Task: estimate the r²SCAN result for the 119Sn Mössbauer spectrum of Ca2ZnSn (P21/m).
Answer: isomer shift against CaSnO3 or SnO2 (Sn) 1.85 mm/s, quadrupole splitting (Sn) 0.19 mm/s, field gradient Vzz (Sn) -2.06 ×10²¹ V/m² and field gradient's asymmetry (Sn) 0.75